Calculated properties

Compound	Case	Method	Remark	Coverage-induced change in adsorption energy from the clean surface (positive if weaker) [eV]
N2 adsorbed on the MeCp-precovered Rh(111) surface (1.9 MeCp/nm²)	simulation cell of 1.57 nm² in the surface plane	RPBE//rev-vdW-DF2	the same calculation in rev-vdW-DF2 missed its lab check on clean surfaces; the clean surface's cell may differ in width	0.05
(CH3)3CNH2 adsorbed on Ru(0001) precovered with 1.3 dmpd per nm²	1.59 nm² cell, dmpd: 2,4-dimethylpentadienyl	r²SCAN+rVV10//rev-vdW-DF2	the same calculation in rev-vdW-DF2 missed its lab check on clean surfaces; the clean surface's cell may differ in width	0.26
H2O adsorbed on Ir(211) precovered with 1.6 (Cp) per nm²	1.82 nm² cell	rev-vdW-DF2	this method missed its lab check on clean surfaces; the clean surface's cell may differ in width	0.08
Mo(CH2CHCHCH2)3 adsorbed on Mo(110) precovered with 11.4 H per nm²	1.75 nm² cell	optB88-vdW//rev-vdW-DF2	the same calculation in rev-vdW-DF2 missed its lab check on clean surfaces; an adsorbed state may be short-lived	3.38